Q: What does GGA-PBEsol give for substitutional P on the S site in triclinic RbSO₄F (P1̄, triclinic) (dopant: P, 16.7%)?
A: The calculated largest spacing between adjacent energy levels near the Fermi level is 2.557 eV and the calculated energy separation between the highest filled and lowest empty states is 0.243 eV.

Task: estimate the HSE06 result for substitutional Ga on the Si site in monoclinic CdSnSiO₅ (C2/c, monoclinic) (1 out of 4).
Answer: calculated largest spacing between adjacent energy levels near the Fermi level 2.417 eV, calculated energy separation between the highest filled and lowest empty states 1.388 eV, total magnetic moment per cell 1 Bohr magnetons and maximum spin magnetic moment on a single atom 0.419 Bohr magnetons

Task: estimate the GGA-PBEsol result for rhombohedral Sr₂CuO₂Cl (R3̄m, rhombohedral).
Answer: calculated largest spacing between adjacent energy levels near the Fermi level 2.388 eV and calculated energy separation between the highest filled and lowest empty states 2.388 eV

In experiments on undoped BaMoO4 (scheelite, I41/a), the optical gap is 4.47 eV (powder, ball-milled 30 min at 850 rpm, crystallite size 27 nm, UV-Vis absorption).
Q: What does RS-DDH give for substitutional Ru on the Mo site in scheelite-type BaMoO₄ (1 out of 8) (remark: doubtful)?
A: The calculated largest spacing between adjacent energy levels near the Fermi level is 3.753 eV.

Q: What does HSEsol give for a sheet of SnPtO4?
A: The calculated largest spacing between adjacent energy levels near the Fermi level is 3.856 eV and the calculated energy separation between the highest filled and lowest empty states is 3.856 eV.

Task: estimate the HSE06 result for neutral interstitial O in monoclinic K₄ThO₄ (C2/m, monoclinic) (27-atom host supercell) (remark: doubtful).
Answer: calculated largest spacing between adjacent energy levels near the Fermi level 1.268 eV

Q: What does r²SCAN give for substitutional Mg on the Na site (11-fold site) in tetragonal Na₃CoO₂ (P4₂/mnm, tetragonal) (1 out of 24)?
A: The calculated largest spacing between adjacent energy levels near the Fermi level is 0.506 eV and the calculated energy separation between the highest filled and lowest empty states is 0.287 eV.

Q: What does rMS-RPBEl give for substitutional P on the O site (2-fold site) in NaInGe₂O₆ pyroxene (1 out of 24)?
A: The calculated largest spacing between adjacent energy levels near the Fermi level is 1.392 eV and the calculated energy separation between the highest filled and lowest empty states is 1.392 eV.

Task: estimate the vdW-DF-cx result for substitutional P on the S site in monoclinic AlSCl (C2/m, monoclinic) (1 out of 12).
Answer: calculated largest spacing between adjacent energy levels near the Fermi level 2.478 eV and calculated energy separation between the highest filled and lowest empty states 0.635 eV

Task: estimate the HSE06 result for a neutral I vacancy defect (next to 3 K, 2 Na and 1 Tl) in monoclinic K₂NaTlI₄ (P2/m, monoclinic) (32-atom host supercell).
Answer: calculated largest spacing between adjacent energy levels near the Fermi level 2.835 eV, calculated energy separation between the highest filled and lowest empty states 0.797 eV, total magnetic moment per cell 1 Bohr magnetons and maximum spin magnetic moment on a single atom 0.117 Bohr magnetons

Q: What does GGA-PBEsol give for a neutral O vacancy defect (next to 1 Al, 2 Ga and 1 Zn) in rhombohedral Zn₂Ga₃AlO₈ (R3̄m, rhombohedral) (28-atom host supercell)?
A: The calculated largest spacing between adjacent energy levels near the Fermi level is 1.545 eV and the calculated energy separation between the highest filled and lowest empty states is 1.545 eV.

Task: estimate the GGA-PBEsol result for a neutral Cr vacancy defect in tetragonal Na₂CrO₄ (I4̄2m, tetragonal) (28-atom host supercell).
Answer: calculated largest spacing between adjacent energy levels near the Fermi level 2.118 eV and calculated energy separation between the highest filled and lowest empty states 2.118 eV

Q: What does HSE06 give for substitutional Ga on the Hg site (2-fold site) in triclinic Hg₂OCl (P1̄, triclinic) (1 out of 16)?
A: The calculated largest spacing between adjacent energy levels near the Fermi level is 2.449 eV and the calculated energy separation between the highest filled and lowest empty states is 0.000 eV.

Task: estimate the HISS result for Zr2N2O (I4/mmm).
Answer: calculated largest spacing between adjacent energy levels near the Fermi level 3.333 eV and calculated energy separation between the highest filled and lowest empty states 3.333 eV

Q: What does GGA-PBEsol give for Ag substituting for Cu (site 1 of 2) in FrRbCu2Te2 (Cm) (1 in 12)?
A: The calculated largest spacing between adjacent energy levels near the Fermi level is 0.348 eV and the calculated energy separation between the highest filled and lowest empty states is 0.348 eV.

Q: What does r²SCAN+D3(BJ)-ATM give for a neutral Ti vacancy defect (site 3 of 3) in monoclinic Mg₂HfTi₃O₁₀ (Cm, monoclinic) (48-atom host supercell) (remark: doubtful)?
A: The calculated largest spacing between adjacent energy levels near the Fermi level is 2.219 eV.